Simulation summary

Mo (bcc) grain boundary (Σ3, twist, (110) plane) with Ta solute, 1 solute atom per 0.84 nm² by RPBE (remark: the same calculation in r2SCAN missed its lab check) -> min E_seg vs. substitutional solute in bulk Mo (E_seg < 0: segregation favored) 0.06 eV